## rhenium (space group P6_3/mmc), Ir(Re) defect
PBEsol on r2SCAN geometries results
remark: not checked against measurements
dissolution energy of Ir, referenced to bulk Ir: -0.81 eV

## hafnium nitride (space group Fm-3m), Sb(Hf) defect, rich limits set by the pure elements or spontaneous vacancies, ignoring other compounds
optB86b-vdW on r2SCAN geometries results
remark: not checked against measurements
heat of solution of bulk antimony at the Hf-rich limit: 6.87 eV
heat of solution of bulk antimony at the N-rich limit: 5.22 eV

## titanium monosilicide (space group Pnma), Os(Si) defect
RPBE on r2SCAN geometries results
remark: not checked against measurements
solution energy of Os relative to bulk Os and bulk Si: 1.63 eV

## extra iridium atom in a bond-switched, ordinary-density glassy SiO2 model, charge 0, mean over cells' lowest sites
HSE06 on r2SCAN geometries results
remark: not checked against measurements; the glass is a bond-switching model
solution energy referenced to the isolated Ir atom: -1.89 eV

## rhodium silicide (space group Pnma), Ir(Rh) defect, rich limits set by the pure elements or spontaneous vacancies, ignoring other compounds
RPBE on r2SCAN geometries results
remark: not checked against measurements
heat of solution of bulk iridium at the Rh-rich limit: 0.20 eV
heat of solution of bulk iridium at the Si-rich limit: -1.38 eV

## hafnium carbide (space group Fm-3m), W(Hf) defect
optB86b-vdW on r2SCAN geometries results
remark: not checked against measurements
solution energy of W relative to bulk W and bulk Hf: 1.85 eV

## Nb4N3 (space group I4/mmm), O(i) defect, most stable site, O taken from H2O with release of H2
r2SCAN+rVV10 on rescaled r2SCAN geometries results
remark: not checked against measurements; the lowest interstitial has a host atom off its site, which may take a high barrier to reach; in the undisturbed crystal it would dissolve less, bind to vacancies more strongly and perhaps move faster
solution energy without ZPE correction: -0.29 eV
solution energy E_sol with r²SCAN ZPE: -0.52 eV

## amorphous GeSe2, one He atom, at one cell's lowest site, centred 3.45 Å from the nearest atom of the undisturbed glass, closest contact He to Se 3.47 Å
rev-vdW-DF2 on r2SCAN+rVV10 geometries results
remark: not checked against measurements; a learned potential made the glass
incorporation energy E_inc (free-gas reference, negative means bound): -0.03 eV